DFT results

Calculations on W2SiGe [Cmmm] with LDA (VWN) yield a density of states N(E) averaged over approximately EF ± 0.2 eV of 0.686 states/eV per atom and a mean carrier speed at the Fermi energy of 6.436 10⁵ m/s.